[r²SCAN] O4SnZn2 (P4122, #91), V_Sn[0] defect, Sn-rich: ΔEf = 9.55 eV
[r2SCAN with HSE06 band edges] chalcopyrite MgP2Si, vanadium atom occupying a Mg lattice site: luminescence band width at 300 K for capture of a hole by the defect with charge 0 = 0.28 eV
[r2SCAN+rVV10 with HSE06 band edges] CdGaSbS (R3m), Ga vacancy (remark: further charges may be stable): unpaired-spin count for q = -1 = 0.00, unpaired-spin count for q = -2 = 1
[r2SCAN+rVV10 with HSE06 band edges] PtSe4Te (C2/m, #12), Te_Pt defect, in the growth that favours it most (remark: further charges may be stable; Its formation energy is below zero at every Fermi level, so either the crystal takes up this defect in bulk, or a competing phase that would limit it isn't listed): formation energy at the VBM for charge state 0 = -0.13 eV
[PBE0] cubic O3Y2, Ge_Y defect: transition level ε(+1/-1) measured from the VBM = 4.03 eV
[HSE] BaMg2Sb2 (P-3m1), (10-10) surface, ending in half a plane of Ba over MgSb, from the bulk band edges: ionisation energy = 3.18 eV
[r2SCAN with HSE06 band edges] Ca2O3Zn (Cmc21, #36), V_O defect, site 4a at 0 0.37 0.05 (remark: further charges may be stable): luminescence band width at 300 K for capture of a hole by the defect with charge +1 = 0.65 eV
[r²SCAN] åkermanite (Ca2MgO7Si2), (1 0 0) surface, top layer O, then Ca, from the bulk band edges: ionisation energy = 7.67 eV